DFT results

crystal; system; theory; result
aqueous-phase [TeO(H3SiO4)2(OH)3]−; "octahedral, singlet, ligand bound by 2 O, protonated at O ×6; ligand, in any protonation state: silicate"; B3LYP-D4/C-PCM with no outer waters; "O–H bond length of the H with the most positive partial charge 0.970 Å; zero-point energy (ZPE) 366.4 kJ mol⁻¹; Te coordination number 6"
[Bi(C5H7O2)(OH)(H2O)2]⁺(aq); "roughly square pyramidal, singlet, ligand bound by 2 carbonyl O; ligand, in any protonation state: acetylacetonate"; B3LYP-D4/C-PCM with no outer waters; "O–H bond length of the H with the most positive partial charge 0.972 Å; zero-point energy (ZPE) 449.8 kJ mol⁻¹; Bi coordination number 5"
[Fe(C6H6NO6)(H2O)2] in water; "distorted octahedral, sextet, ligand bound by 1 amine N and 3 carboxyl O; ligand, in any protonation state: nitrilotriacetate"; B3LYP-D4/C-PCM with no outer waters; "O–H bond length of the H with the most positive partial charge 0.973 Å; zero-point energy (ZPE) 475.7 kJ mol⁻¹; Fe coordination number 6"
[Sn(C6H5O2)(H2O)2]⁺(aq); "distorted seesaw, singlet, ligand bound by 1 phenolic O and 1 phenolic OH, protonated at coordinated phenolic O; ligand, in any protonation state: catecholate"; B3LYP-D4/C-PCM with no outer waters; "O–H bond length of the H with the most positive partial charge 0.973 Å; zero-point energy (ZPE) 382.2 kJ mol⁻¹; Sn coordination number 4"
aqueous [Co(SO4)(OH)(H2O)4]; "octahedral, singlet, ligand bound by 1 sulfuryl O; ligand, in any protonation state: sulfate"; B3LYP-D4/C-PCM with no outer waters; "O–H bond length of the H with the most positive partial charge 0.974 Å; zero-point energy (ZPE) 355.8 kJ mol⁻¹; Co coordination number 6"
[Mn(HSO4)(H2O)5]⁺(aq); "octahedral, sextet, ligand bound by 1 sulfuryl O, protonated at sulfuryl O; ligand, in any protonation state: sulfate"; B3LYP-D4/C-PCM with no outer waters; "O–H bond length of the H with the most positive partial charge 0.972 Å; zero-point energy (ZPE) 393.0 kJ mol⁻¹; Mn coordination number 6"
TiO(C2H4O2)2(H2O)3²⁺ (aq); "distorted octahedral, singlet, ligand bound by 2 carboxyl O, protonated at carboxyl O ×2; ligand, in any protonation state: acetate"; B3LYP-D4/C-PCM with no outer waters; "O–H bond length of the H with the most positive partial charge 0.972 Å; zero-point energy (ZPE) 535.6 kJ mol⁻¹; Ti coordination number 6"
[WOF4(OH)]²⁻ dissolved in water; octahedral, S = 1/2; B3LYP-D4/C-PCM with no outer waters; "O–H bond length of the H with the most positive partial charge 0.970 Å; zero-point energy (ZPE) 60.0 kJ mol⁻¹; W coordination number 6"